formula	space group	method	remark	energy of mixing from RbCl and AgCl in the Fm-3m structure [meV/atom]
RbAgCl2	P4/mmm	DFT (PBEsol)	doubtful: the cell and its end members may not have kept one structure	166.4